Computed values

defect complex V_O + 2 F near the heterointerface of an amorphous SiO2 film on amorphous InGaZnO4 (1.3 Å into the amorphous InGaZnO4 from interface 1) was studied in HSE06 (remark: one site in one model; a lower structure may be missing; not checked against measurements), where its E_bind(2 F) referenced to free atoms, positive for binding, at EF = EV of a-InGaZnO4 equals 3.59 eV, its energy released on binding 2 free F atoms, for EF at mid-gap of amorphous InGaZnO4 equals 6.22 eV and its total detachment energy of 2 F to free atoms, Fermi level at the conduction band edge of amorphous InGaZnO4 equals 8.84 eV.